a-SnO2-In2O3-ZnO-ZrO2 (molar ratio 41.9:16.3:20.9:20.9) was studied in r2SCAN+rVV10 (remark: a learned potential made the glass), where its density equals 6.315 g/cm³, its Young's modulus equals 126 GPa, its mean coordination of the cations equals 5.65, its mean bond length equals 2.103 Å and its formation energy equals -2.11 eV/atom.
Within r2SCAN+rVV10, amorphous Ga28Ge28Se44 (remark: a learned potential made the glass) is found to have a density of 4.859 g/cm³, a Young's modulus of 45.4 GPa, a mean coordination of 3.39, a mean bond length of 2.474 Å and a formation energy of -0.313 eV/atom.
a-Si0.51Al0.31Y0.18O1.39N0.24 was studied in a learned potential, where its density equals 3.129 g/cm³, its number density equals 77.11 atoms/nm³ and its mean coordination of the cations equals 4.551.
Within r2SCAN+rVV10, a-S44Te24Se18Si14 (remark: a learned potential made the glass) is found to have a density of 3.530 g/cm³, a Young's modulus of 15.2 GPa, a mean coordination of 2.36, a mean bond length of 2.331 Å and a formation energy of -0.187 eV/atom.
a-Ca0.36Al0.34Si0.3O0.88N0.39 was studied in r2SCAN+rVV10 (remark: a learned potential made the glass), where its density equals 2.944 g/cm³, its Young's modulus equals 115 GPa, its mean coordination of the cations equals 4.77, its mean bond length equals 2.058 Å and its formation energy equals -2.62 eV/atom.
a-Se41Ge29Sb17Si13 was studied in a learned potential, where its density equals 4.453 g/cm³, its number density equals 34.47 atoms/nm³ and its mean coordination equals 3.076.
Within r2SCAN+rVV10, a-Si0.8Y0.15La0.05O0.57N0.89 (remark: a learned potential made the glass) is found to have a density of 3.504 g/cm³, a Young's modulus of 155 GPa, a mean coordination of the cations of 4.53, a mean bond length of 1.916 Å and a formation energy of -1.94 eV/atom.
Within r2SCAN+rVV10, amorphous Si56B44 oxynitride with 42% N (remark: a learned potential made the glass) is found to have a density of 2.439 g/cm³, a Young's modulus of 115 GPa, a mean coordination of the cations of 3.55, a mean bond length of 1.587 Å and a formation energy of -1.94 eV/atom.
amorphous Ga2O3-doped SnO2 (11.1 mol% Ga2O3) was studied in r2SCAN+rVV10 (remark: a learned potential made the glass), where its density equals 6.394 g/cm³, its Young's modulus equals 125 GPa, its mean coordination of the cations equals 5.77, its mean bond length equals 2.045 Å and its formation energy equals -1.78 eV/atom.
Within r2SCAN+rVV10, a-Y2O3-HfO2-Ta2O5 (molar ratio 37:55.1:8) (remark: a learned potential made the glass) is found to have a density of 7.134 g/cm³, a Young's modulus of 120 GPa, a mean coordination of the cations of 6.32, a mean bond length of 2.194 Å and a formation energy of -3.72 eV/atom.
Within r2SCAN+rVV10, a-ZnO-In2O3-Ga2O3-SiO2 (molar ratio 49:21.1:15:15) (remark: a learned potential made the glass) is found to have a density of 5.601 g/cm³, a Young's modulus of 94.4 GPa, a mean coordination of the cations of 4.71, a mean bond length of 1.997 Å and a formation energy of -1.93 eV/atom.
Within a learned potential, a-S62As27Ge6Ga5 is found to have a density of 2.913 g/cm³, a number density of 36.58 atoms/nm³ and a mean coordination of 2.505.
Mo55Ni34Co11 metallic glass was studied in DFT-r2SCAN (remark: a learned potential made the glass), where its density equals 9.747 g/cm³, its mean coordination equals 12.5, its mean bond length equals 2.688 Å and its formation energy equals 0.198 eV/atom.
amorphous Al50Si38La12 oxynitride with 11% N was studied in a learned potential, where its density equals 3.261 g/cm³, its number density equals 77.29 atoms/nm³ and its mean coordination of the cations equals 4.531.
Within r2SCAN+rVV10, a-SiO2-MgO (molar ratio 75:25) (remark: a learned potential made the glass) is found to have a density of 2.466 g/cm³, a Young's modulus of 78.8 GPa, a mean coordination of the cations of 4.15, a mean bond length of 1.734 Å and a formation energy of -2.95 eV/atom.
a-Si0.45Al0.37B0.18O1.23N0.33 was studied in r2SCAN+rVV10 (remark: a learned potential made the glass), where its density equals 2.655 g/cm³, its Young's modulus equals 112 GPa, its mean coordination of the cations equals 3.96, its mean bond length equals 1.689 Å and its formation energy equals -2.51 eV/atom.